Calculated properties

| compound | symmetry | case | theory | remark | substitutional energy [eV] |
|---|---|---|---|---|---|
| tantalum triselenide | P21/m | Y replacing Ta (site 2 of 2), sublattice concentration 1/8 | rVV10 | - | -1.24 |
| Ti3Cu4Al | Pmm2 | Ge substituting for Al, 1 in 4 | optB88-vdW | doubtful: it includes the strain energy of another functional's geometry | 0.25 |